Computed values

Formula & Space group & Case & Theory & Remark & Result \\
\hline
LiMgTeI & R3m & - & LDA & - & calculated band gap 2.91 eV \\
MoCr$_{7}$ & I4/mmm & biaxially strained by +1% in the (001) plane & HSE06 & - & density of states within about 0.2 eV of the Fermi level 0.347 states/eV per atom; energy relative to the unstrained cell 4.734 meV/atom; mean in-plane stress, positive in tension 6.294 GPa \\
Li$_{2}$SiSe$_{3}$ & Imm2 & - & LDA & doubtful & mean electron effective mass 0.38 m_e \\
Mo$_{2}$VN$_{3}$ & Amm2 & - & r2SCAN & - & volume 9.6 Å³/atom \\
Rh$_{3}$Ir & Pm-3m & - & LDA & - & volume 13.4 Å³/atom \\
SbAlO$_{2}$S & P4mm & - & LDA & - & lowest optical phonon at the zone centre (negative if imaginary) 74.53 cm⁻¹ \\
SrLaIr$_{4}$Ge$_{4}$ & Cmmm & - & vdW-DF-C09 & - & calculated band gap 0.00 eV \\
NbPtAg4 & F-43m & - & r2SCAN & - & lowest optical phonon at the zone centre (negative if imaginary) -52.73 cm⁻¹ \\
Na$_{2}$HOBr & P2$_{1}$/m & - & MN12-SX & - & calculated band gap 4.73 eV \\
MgCd3Se2S2 & Cmm2 & - & MACE-MPA-0 (machine-learned potential) & - & bulk modulus 46 GPa \\
Ti$_{4}$MoS$_{5}$Se$_{5}$ & P3m1 & - & r2SCAN+rVV10 & without LO-TO splitting & highest zone-center phonon frequency 391 cm-1 \\
Hf$_{2}$ZrSnS$_{8}$ & C2/m & - & HSE06 & - & hole mass (harmonic mean over directions) 0.717 m_e \\